First-principles data

r2SCAN+rVV10 gives tetragonal Y2AsTeS2 (space group P-4m2, no. 115) a mass per unit volume of 5.53 g/cm^3, a cohesion energy of 5.16 eV per atom and a total density of states (TDOS) at EF of 0.13 per eV per atom. r2SCAN+rVV10 predicts that monoclinic NbNaO2F2 (space group P2_1/c, no. 14) has a mass per unit volume of 3.97 g/cm^3, an E_hull (compound itself excluded from the hull) of -19 meV atom⁻¹ and a cohesion energy of 5.68 eV per atom. In the lab, SbSI (Pnma) shows a density of 5.33 g/cm³ (308 K, X-ray). r2SCAN+D4 gives paraelectric antimony sulphoiodide a mass per unit volume of 5.08 g/cm^3 and an E_hull (compound itself excluded from the hull) of -33 meV atom⁻¹. r2SCAN+rVV10 predicts that monoclinic BiLaOS2 has a mass per unit volume of 6.22 g/cm^3, an E_hull (compound itself excluded from the hull) of -6 meV atom⁻¹ and a cohesion energy of 5.14 eV per atom. r2SCAN meta-GGA predicts that Zr2O2TeS (space group P4mm) has a mass per unit volume of 5.71 g/cm^3 and a cohesion energy of 6.23 eV per atom. r2SCAN+rVV10 predicts that tetragonal LaPbSr2I3 (space group P4/mmm, no. 123) has a mass per unit volume of 5.19 g/cm^3, an E_hull (compound itself excluded from the hull) of 88 meV atom⁻¹, a cohesion energy of 3.65 eV per atom and a total density of states (TDOS) at EF of 0.05 per eV per atom. r2SCAN meta-GGA predicts that trigonal Rh2TaB2 (space group P3_1, no. 144) has a mass per unit volume of 12.06 g/cm^3, an E_hull (compound itself excluded from the hull) of -11 meV atom⁻¹, a cohesion energy of 6.87 eV per atom and a total density of states (TDOS) at EF of 0.38 per eV per atom. r2SCAN meta-GGA predicts that Ca2NF (space group Fd-3m) has a mass per unit volume of 3.07 g/cm^3, an E_hull (compound itself excluded from the hull) of -68 meV atom⁻¹ and a cohesion energy of 4.72 eV per atom. Experiment gives CdP2 (α, Pna21) a density of 4.18 g/cm³ (single crystal, X-ray). r2SCAN meta-GGA gives beta-CdP2 (space group P43212) a mass per unit volume of 4.13 g/cm^3, an E_hull (compound itself excluded from the hull) of -46 meV atom⁻¹ and a cohesion energy of 2.82 eV per atom. r2SCAN meta-GGA predicts that TiMoH3 (space group Cmme) has a mass per unit volume of 6.00 g/cm^3, an E_hull (compound itself excluded from the hull) of 118 meV atom⁻¹, a cohesion energy of 3.67 eV per atom and a total density of states (TDOS) at EF of 0.51 per eV per atom. r2SCAN meta-GGA gives orthorhombic Ca2PN3 (space group Cmc2_1, no. 36) a mass per unit volume of 3.08 g/cm^3 and a cohesion energy of 4.88 eV per atom. r2SCAN meta-GGA predicts that beta-magnesium silver antimonide has a mass per unit volume of 6.34 g/cm^3, an E_hull (compound itself excluded from the hull) of 46 meV atom⁻¹, a cohesion energy of 2.62 eV per atom and a total density of states (TDOS) at EF of 0.10 per eV per atom.